Hf<sub>2</sub>NiAl<sub>3</sub> (P6<sub>3</sub>/mmc), neutral nickel monovacancy, 36-atom supercell, elemental reference states by PBEsol -> formation energy E<sub>f</sub> 2.73 eV
KInO<sub>2</sub> (R-3m), neutral potassium monovacancy, cell size N<sub>atoms</sub> = 28 by HSE06 -> calculated width of the largest electronic gap close to E<sub>F</sub> 3.399 eV, calculated energy separation between the highest filled and lowest empty states 0.000 eV, total spin moment m<sub>s</sub> of the cell 1 μB, maximum local spin moment 0.117 μB
MoPtPdNi (P4mm) by HSE06 (remark: doubtful: it includes the strain energy of another functional's geometry) -> heat of formation -0.11 eV atom⁻¹
Sc<sub>4</sub>Zn<sub>3</sub>Si (R-3m), (10-10) surface plane, 6.7 Å thin film by r²SCAN -> average distance from each atom to its closest neighbor 2.752 Å, film thickness measured between the outermost atomic centers 5.668 Å, shortest interatomic distance d<sub>min</sub> 2.676 Å
Cd<sub>7</sub>SSe<sub>2</sub>Te<sub>4</sub> (Cm), neutral tellurium monovacancy (site 1 of 4), cell size N<sub>atoms</sub> = 28 by r²SCAN -> mean radial shift ⟨Δr⟩ of the defect's first neighbours (negative if inward) -0.369 Å, maximum atomic displacement in the host lattice 0.967 Å
Ti3Nb3GeSi2 (P-62m) by r²SCAN+D3(BJ) -> near-Fermi-level density of states (DOS, window half-width ≈ 0.2 eV) 0.745 states/eV per atom
BaZnGa (Pnma), (010) surface plane, 7.3 Å thin film by vdW-DF2 (remark: doubtful: it includes the strain energy of another functional's geometry) -> surface energy γ 0.37 J/m^2
Fe2MnSnN (P4/mmm), Ga substituting for Sn, 25% Ga by PBEsol -> ⟨d<sub>NN</sub>⟩ (dopant site, 12-fold coordination) 2.627 Å
HfFe<sub>4</sub>Ge<sub>6</sub> (I-42m), (001) surface plane, 13.0 Å thin film by HISS -> calculated smallest valence-to-conduction band gap at the same k-point 0.781 eV
Ag<sub>6</sub>GeSO<sub>8</sub> (I4<sub>1</sub>/amd), gold substitutional on silver (5-fold site), 1/12 substitution by PBEsol -> calculated width of the largest electronic gap close to E<sub>F</sub> 0.344 eV, calculated energy separation between the highest filled and lowest empty states 0.323 eV
La<sub>3</sub>BiO<sub>3</sub> (C2/m) by r²SCAN+D3(BJ)-ATM -> heat of formation -3.05 eV atom⁻¹
TaMoS2Se2 (P2/m), sheet, 1 layer by EV93 -> near-Fermi-level density of states (DOS, window half-width ≈ 0.2 eV) 0.499 states/eV per atom